Computed values

Compound & Symmetry & Case & Functional & Work function [eV] \\
\hline
W7Mo5 & C2/m & (100) surface, 13.3 Å film & HSE12s & 4.74 \\
Ni$_{2}$InSn$_{2}$ (100) surface & Pmmn & 8.8 Å thick & TM & 4.40 \\
Hf$_{2}$CSb (11-20) surface & R-3m & 5.1 Å thick & DFT (PBEsol) & 4.19 \\
TaNb4Mn5 & P4/mmm & (101) surface, 5.9 Å film & DFT (PBEsol) & 3.97 \\